Computed values

bare, unpassivated (0001) surface of the α polymorph of Al2O3, F atom (bonded to W, and to Al of the surface; F-W 2.09 Å, F-surface Al 1.80 Å) of intact adsorbed WF6, areal coverage of 0.73 per square nanometer by PBEsol ΔSCF on r2SCAN+rVV10 geometries (remark: its lab check passed, but had no case like this; partly dissociated, with a bond stretched by over 18%; at best metastable, as a reacted form is lower; a bond of the surface opens) => F 1s BE (vs. E_vac of the adsorbate-free surface, one-point calibration to experiment) 691.58 eV
dried amorphous SiO2 surface with strained, exposed Si and a free OH density of 1.4 nm⁻², F atom (in F3Si; bonded to Si; one of 3 alike) of reacted SiF4 (split into F3Si (on O) and F (on Si)), areal coverage of 0.69 per square nanometer by PBEsol ΔSCF on r2SCAN+rVV10 geometries (remark: its lab check passed, but had no case like this; one small patch, and a learned potential made the glass; the surface is metastable, as it has a lower form; other products may be lower) => F 1s BE (vs. E_vac of the adsorbate-free surface, one-point calibration to experiment) 693.17 eV
hydroxyl-covered monoclinic HfO2(-111) with OH densities of 2.3 nm⁻² (terminal) and 2.3 nm⁻² (bridging), F atom (bonded to Hf of the surface; accepting an H bond from O) of reacted HF (split into F (on Hf) and H (on O)), areal coverage of 0.76 per square nanometer by PBEsol ΔSCF on r2SCAN+rVV10 geometries (remark: its lab check passed, but had no case like this; other products may be lower) => F 1s BE (vs. E_vac of the adsorbate-free surface, one-point calibration to experiment) 689.49 eV